MnFe2Ge2 (Pmma); r²SCAN; second-order elastic constant C11 213 GPa; second-order elastic constant C12 39.7 GPa; second-order elastic constant C13 71.3 GPa; second-order elastic constant C22 217 GPa; second-order elastic constant C23 63.2 GPa; second-order elastic constant C33 223 GPa